Task: estimate the DFT-r2SCAN result for a Ga atom (bonded to 4 O; to 5 O without the defect; 2.31 Å from the defect) at an O vacancy (charge 0; the missing O was bonded to 3 Ga; nearest metals Ga at 1.4 Å, Ga at 1.6 Å, Ga at 2.3 Å, Zn at 3.2 Å and Ga at 3.3 Å) in amorphous gallium zinc oxide with an atomic Ga:Zn ratio of 2:1 (remark: such values missed their lab check; a learned potential made the glass; the sign means little, as η is near 1).
Answer: ⁷¹Ga quadrupole coupling constant (C_Q) 14.2 MHz and η (EFG) 0.90

Task: estimate the r2SCAN-D4//ωB97X-D3(BJ) result for the gas-phase dissociation IrMe → Ir + CH3 (remark: not checked against measurements).
Answer: energy required to break the bond at T = 0 K 2.88 eV

Task: estimate the r2SCAN+rVV10 result for the etch step *CoI + *I → CoI2(g) (the Co is an adatom, and takes I from the terrace) on Co(0001) whose terrace holds 4.8 I atoms per nm² (simulation cell with a 0.84 nm² cross-section parallel to the surface) (remark: not checked against measurements; another form of the site takes a further ligand with no barrier; other bonds change too; the open-shell product is less sure).
Answer: Ea,overall (largest rise from any state to a later one, incl. desorption) 3.09 eV

Task: estimate the r2SCAN+rVV10 with HSE06 band edges result for Co on Mo's site in 3R-MoS2 (R3m) (remark: such peaks were too low in GaN; this method missed its lab check on levels).
Answer: peak emission energy Eem for electron capture at charge 0 (if radiative) 0.63 eV